First-principles data

As1 Ca1 In1 in P3m1 was studied in DFT (PBEsol), where its formation energy equals -0.7 eV atom⁻¹.
rhombohedral Ba2BiTaO6 (+3% biaxial strain in the (10-10) plane) was studied in DFT (PBEsol), where its mean atomic volume equals 16 A^3/atom.
Within PBE0@PBE, ordered AgNaCl1.5Br0.5 in Pmm2 (+0.8% biaxial strain in the (001) plane) is found to have a calculated bandgap energy of 4.4 eV.
Within DFT (PBE), ordered NiGe0.25Si0.75 in R3 (-1.5% biaxial strain in the (10-10) plane) is found to have a mean atomic volume of 12 A^3/atom.